DFT results

gas-phase DEA reaction SiHI + e⁻ → SiI + H⁻ by B2GP-PLYP-D3(BJ)//ωB97X-D3(BJ) (remark: not checked against measurements) => thermodynamic energy threshold E_thr at 0 K 2.44 eV
O diffusion toward the bulk at the Nb(110) surface, 1.6 O/nm², most stable site at depth ≤ 2.15 Å → most stable site at 2.15–4.3 Å depth by rev-vdW-DF2 + harmonic transition-state theory => log₁₀ rate constant (s⁻¹) at 200 °C 3.2, log₁₀ rate constant (s⁻¹) at 300 °C 4.9, log₁₀ rate constant (s⁻¹) at 400 °C 6.1
B1 MgO, pair made of an interstitial H atom and N substituting for O, ground-state configuration in each charge state by DD-r²SCAN (remark: the supercell may bias an open shell's anisotropy; not checked against measurements) => minimum principal component of the elastic dipole tensor, charge state +1, Fermi level at the valence band maximum (positive for expansion) 4.8 eV, intermediate principal value of the elastic dipole tensor (positive = expansive) for charge state +1, Fermi level at the VBM 5.9 eV, most positive principal value of the elastic dipole tensor for charge state +1, Fermi level pinned at the VBM (positive for an expansive defect) 11.2 eV
alpha-Al₂O₃ (R3̄c), Rh substituting for Al, net spin moment: 2 μB for charge -2, 1 μB for charge -3 by r2SCAN (remark: one charge is never the lowest (negative U); such energies were too low in their lab check) => E_abs for electron photoemission to the conduction band from q = -3 (vertical) 2.84 eV, vertical emission energy for radiative capture of a hole by the defect in charge state -3 4.31 eV
Ir(EtCp)(chd) adsorbed on Ir(211) precovered with 1.6 (EtCp) per nm², 1.82 nm² cell, chd: 1,3-cyclohexadiene by rev-vdW-DF2 (remark: this method missed its lab check on clean surfaces) => binding energy to the surface (negative if bound) -3.01 eV
gaseous Ir(MeCp)2⁻, singlet, anion of: bis(methylcyclopentadienyl)iridium by ωB97X-D3(BJ) => Ir partial atomic charge (Hirshfeld) 0.09 e, least positive Hirshfeld charge on one methylcyclopentadienyl ligand -0.66 e, most positive Hirshfeld charge on one methylcyclopentadienyl ligand -0.43 e
Si(100)-(2×1), with one F on each dimer atom, etch step (*Si)2(*SiF)Si• + CHF3(g) → (*Si)2(*SiF)SiF + CHF2(g) (the dangling bond taking F from CHF3), 1.18 nm² cell by r²SCAN+rVV10 (remark: its electronic state is in doubt) => zero-point vibrational energy correction to the barrier from the adsorbed state -0.05 eV, ZPE(TS) − ZPE(separated reactants) -0.03 eV
InGaZnO₄ (amorphous), Ga atom (with a share of the trapped electrons; neighbours O at 1.93, 1.94 and 2.00 Å; nearest metal In at 2.63 Å; 1.86 Å from the defect) at an O vacancy (charge 0; the missing O was bonded to 1 In and 2 Ga; nearest metals Ga at 1.9 Å, In at 2.2 Å, Ga at 3.0 Å, In at 3.0 Å and Zn at 3.5 Å) by HSE06 ΔSCF on r²SCAN geometries (remark: not checked against measurements; a learned potential made the glass; includes a lasting rearrangement of the glass) => Ga 2p binding energy relative to the average for gallium in the defect-free film -0.16 eV
B–O bond cleavage in adsorbed BO, leaving B* and O*, on NiAl(110) with mixed Al/Ni termination by rev-vdW-DF2 (remark: the barrier may be too low, as DFT didn't follow the whole path) => B-O bond length in the transition state (breaking bond) 2.08 Å, ν‡ (magnitude of the imaginary frequency, fixed slab) 78 1/cm, net charge on the adsorbate at the saddle point (Bader partitioning) -2.14 e, E_ZPE(TS) − E_ZPE(IS) -0.03 eV
the reaction Ru(acac)3* → Ru(CH3C(O)CHC(CH2)O)(acac)2* + H* on Ru(0001) precovered with 5.0 O per nm², 1.59 nm² cell, acac: acetylacetonate by RPBE//rev-vdW-DF2 (remark: the reactant is unbound in this method, so this means little) => Ea from the adsorbed reactant 0.14 eV
the reaction HCN* → CN* + H* on Si-terminated NiSi2(111) by r²SCAN+rVV10//rev-vdW-DF2 (remark: not checked against measurements) => reaction energy for separately adsorbed reactants and products -0.26 eV
amorphous In-Zn mixed oxide with a molar In-to-Zn ratio of 1:3, O atom (neighbours In at 2.04 Å (which has 5 O), Zn at 2.04 Å (4 O), Zn at 2.05 Å (5 O), Zn at 2.43 Å (5 O), Zn at 2.45 Å (5 O)), defect-free quenched configuration #2, spectral broadening 1 eV, measured ZnO peak used as the energy calibration standard by LAK with a full core hole on r²SCAN geometries (remark: not checked against measurements; a learned potential made the glass) => peak photoabsorption cross section in the single-peaked O K-edge spectrum 0.96 Mb
isolated Ti adatom on the bare RuO₂(110) surface, including reactions with the surface by r²SCAN+rVV10 (remark: this method missed its lab check; it reacts with the surface, and a lower structure may well be missing; the slab's magnetism may be an artefact) => adsorption energy relative to the isolated gas-phase atom (positive = exothermic) 7.74 eV
Y₃Ir (Pnma), at the r2SCAN equilibrium geometry, lattice constants ordered c < a < b by PBEsol => specific Sharvin conductance, (111) plane 0.227 ×10¹⁵ S/m²
amorphous In-Ga mixed oxide with a molar In-to-Ga ratio of 2:1, In atom (bonded to 5 O at 2.05 to 2.13 Å), non-defective cell, melt-quench realization 2 by LAK on r²SCAN geometries (remark: such values missed their lab check, which had only other elements; a learned potential made the glass) => ¹¹⁵In NMR quadrupolar coupling parameter C_Q 248 MHz
an isolated pair of neutral Ne and Ta atoms, lowest electronic state found, relative to the separate atoms by scalar-relativistic ωB97M-V (remark: not checked against measurements) => pair potential V(r) at r = 0.6 Å 578.7 eV, pair potential V(r) at r = 0.7 Å 326.9 eV
cubic CdS (F4̄3m), Sb substituting for S by r²SCAN with HSE06 band edges + a polaron self-interaction correction (remark: may be too deep; this method missed its lab check) => charge-state transition level (0/1-) referenced to the VBM 1.40 eV, charge-state transition level (0/1-) under the CBM 0.70 eV
reaction of [Cu(H₂O)₆]²⁺ with C₆H₄O₂²⁻ in water to give [Cu(C₆H₄O₂)(H₂O)₂] and 4 H₂O, ligand, in any protonation state: catecholate by ωB97M-V/SMD//B3LYP-D4 with no outer waters (remark: this method missed its lab check; the method's mean absolute error on like measurements is 8.1 log units; a ligand is largely a radical, so the oxidation state is only formal) => log K for binding at 25 °C 29.4, standard reaction Gibbs energy at 25 °C -167.7 kJ/mol
CuAl (C2/m), 0.2 at.% excess Al, cell with β = 125° by r²SCAN + dilute-defect thermodynamics (remark: this method missed its lab check on diffusion in compounds) => Q_eff (Al vacancy, ∥ c, 300 °C), formation plus migration 2.24 eV, Q_eff (Cu vacancy, ∥ c, 300 °C), formation plus migration 1.62 eV, Q_eff (Al interstitial, ∥ c, 300 °C), formation plus migration 1.91 eV, Q_eff (Cu interstitial, ∥ c, 300 °C), formation plus migration 2.36 eV
α-cristobalite SiO2(101) with 4.9 single silanols per nm², reaction O-WF5* + AlHMe2 → O-WHF4* + AlMe2F (ligand swap with a co-reactant; following O-H* + WF6 → O-WF5* + HF; the grafted W is bonded to one O of the surface), 1.63 nm² cell by ωB97M-V//r²SCAN+rVV10 (remark: not checked against measurements) => ΔE_ads before reaction (negative if bound) -1.31 eV, E_rxn (separated products vs. separated reactants) -0.44 eV, energy of reaction from isolated reactants to isolated products, at the best site identified -0.57 eV, ΔE_rxn from the separated reactants to the adsorbed products, prior to desorption -2.03 eV, energy required to desorb the gaseous product 1.59 eV
additional silicon atom in the amorphous Ti₃₈B₂₅N₃₇ matrix, initially placed in the largest voids and relaxed, averaged over sites by RPBE on r²SCAN geometries (remark: the same calculation in r2SCAN missed its lab check; a learned potential made the glass; some hops don't start from their lowest state; single hops understate the barrier to diffusion) => smallest single-jump activation barrier 1.62 eV, E_sol(TS) of the lowest-barrier hop, ref. bulk Si 2.60 eV
clean (100) surface of TiN, C atom (bonded to H, 2 C and Hf; one of 5 alike) of intact adsorbed HfCp(NMe2)3, at a coverage of 0.86/nm² by PBEsol ΔSCF on r²SCAN+rVV10 geometries (remark: its lab check passed, but had no case like this; the hole is probably overscreened in this small cell; a charge-transfer final state, so the main line may lie higher) => C 1s core-level binding energy relative to EF (calibrated against one experimental peak) 285.49 eV
amorphous In-Ga mixed oxide with a molar In-to-Ga ratio of 1:5, Ga atom (bonded to 4 O; 3.11 Å from the defect) at an O vacancy holding one H (charge +1; as H on metal; the missing O was bonded to 3 Ga; nearest metals Ga at 1.9 Å, Ga at 2.1 Å, Ga at 2.3 Å, In at 3.0 Å and Ga at 3.4 Å) by r2SCAN (remark: such values missed their lab check; a learned potential made the glass) => ⁷¹Ga quadrupole coupling constant (C_Q) 12.2 MHz, EFG asymmetry parameter η 0.51
near-interface V_O in a HfO₂/SiO₂/Si(001) heterostructure, 0.9 Å into the amorphous SiO2 from interface 4, the lower (001) face of Si against SiO2, at a site bonded to 2 Si, Fermi level at the VBM of Si, against O2 molecules by HISS (remark: one site in one model; not checked against measurements) => E_form(q = +1) 6.28 eV, E_form(q = 0) 5.66 eV
3C-SiC (space group F-43m) doped with 1.8×10²¹ cm⁻³ Sb occupying 3.7% of the Si sites, non-SOC calculation, ordered array of neutral impurities, host at its undoped r2SCAN lattice constants by TASK on r²SCAN geometries (remark: not checked against measurements) => number of delocalised electrons contributed per dopant 1
gaseous VO2(OH), name: hydroxodioxovanadium by ωB97M-V//ωB97X-D3(BJ) => V 3d weight in the excess-electron MO of the relaxed anion 70 %, V 4s weight in the excess-electron MO of the relaxed anion 17 %, O 2p weight in the excess-electron MO of the relaxed anion 12 %, r.m.s. radius of the attached electron's orbital in the geometry-optimised anion 1.2 Å
LiRhIn₂ (Fm3̄m), structure optimized with r2SCAN by r2SCAN => average carrier speed at the Fermi level 9.87 ×10⁵ m/s
N_O in amorphous In-Ga-Zn-O (In:Ga:Zn = 5:1:6), O site, d(In–O) = 2.14, 2.20, 2.21 Å in the defect-free cell, EF = E_CBM, chemical potentials from ½N₂ and ½O₂ by HSE06 (remark: a learned potential made the glass; not checked against measurements, and a related check on crystals missed; a single hole may be bound too weakly; one site in one model) => E_form, charge state 0 4.89 eV
TiSi₂ (Fddd), C54, lattice parameters b < a < c, pure shear stress on (001) in the [110] direction by r2SCAN => Cauchy shear stress τ under 21% shear deformation 16.1 GPa, Cauchy shear stress τ under 23.6% shear deformation 16.7 GPa, Cauchy shear stress τ under 24.5% shear deformation 16.6 GPa, Cauchy shear stress τ under 25.4% shear deformation 16.4 GPa, Cauchy shear stress τ under 26.2% shear deformation 15.9 GPa, Cauchy shear stress τ under 28% shear deformation 14.0 GPa
O vacancy occupied by a single H atom in a-In₂O₃, mean over sites, EF = Ec, versus ½O₂ and ½H₂ by HISS (remark: a learned potential made the glass; not checked against measurements) => E_form, charge state +1 3.01 eV
the gas-phase dissociative electron attachment e⁻ + i-Si4H10 → SiH(SiH3)2⁻ + SiH3 by PBE0-D3(BJ)//ωB97X-D3(BJ) (remark: not checked against measurements) => thermodynamic energy threshold E_thr at 0 K 0.98 eV
5-layer stack of WSe2 in AbA CaC BcB CbC BcB stacking, site order: bottom to top, uppercase = anion by r²SCAN+rVV10 (remark: not checked against measurements) => E_VBM(Γ) − E_vac (top side) -5.043 eV, layer-projected weight of the valence band maximum (VBM) on layer 1 from the bottom 14 %, layer-projected weight of the valence band maximum (VBM) on layer 2 from the bottom 40 %, layer-projected weight of the valence band maximum (VBM) on layer 3 from the bottom 31 %, layer-projected weight of the valence band maximum (VBM) on layer 4 from the bottom 13 %, layer-projected weight of the valence band maximum (VBM) on layer 5 from the bottom 2 %